We ran r2SCAN+rVV10 with HSE06 band edges on the hexagonal potassium arsenide (10-10)/orthorhombic cadmium diphosphide (110) interface and found that its Ev(film) - Ev(substrate) is 0.52 eV and its Ec(film) - Ec(substrate) is -0.87 eV. When SnS on WTeS is calculated with HSE06 with r2SCAN's spin-orbit shift, the theoretical Eg(bottom layer) is 1.649 eV and the theoretical Eg(top layer) is 2.126 eV. When a film of copper(111) on β-gallia-type alumina(100) is calculated with r2SCAN+rVV10 with HSE06 band edges, the Schottky barrier height for electrons is 2.88 eV. In experiments on Cu on Al2O3 (amorphous), the Schottky barrier for electrons is 3.6 eV (ALD film on (100) Si, not crystallized, internal photoemission). We ran r2SCAN+rVV10 on a film of tetragonal Gd2BiO2(001) on rhombohedral KNdS2(10-14) (remark: this method failed a lab check: work of separation) and found that its W_sep is 0.90 J/m². We ran r2SCAN+rVV10 on a film of tetragonal Sr3Ti2O7(001) on tetragonal barium peroxide (001) and found that its W_sep is 1.24 J/m², its closest atomic contact across the interface is 2.39 Å and its dipole-induced potential shift at the interface is -0.84 eV. We ran r²SCAN on the Ir2Si/aluminum nitride (000-1) interface and found that its specific interface energy γi is 1.79 J/m². When the niobium/O-terminated diamond(111) interface is calculated with r²SCAN, the specific interface energy γi is -5.88 J/m². We ran r2SCAN+rVV10 on a film of thallium(0001) on baddeleyite-type zirconia(111) (remark: this method failed a lab check: a work of adhesion's change between two substrates) and found that its W_sep is 0.46 J/m², its interfacial work of adhesion (bounded above by 2γ of the metal) is 0.46 J/m² and its contact angle is 92 deg.